Simulation summary

HSEsol run on YSeS (Pmmn), 2 + 2 superlattice finished: median of the optical transition energies = 6.170 eV
PBEsol run on Cs2LaScCd2S6 (Amm2), 2 + 2 superlattice finished: median of the optical transition energies = 5.428 eV
LDA run on CaBi2O4 (C2/m) finished: median of the optical transition energies = 6.206 eV
MVS run on germanium diselenide (I-42d, tetragonal) finished: median of the optical transition energies = 5.761 eV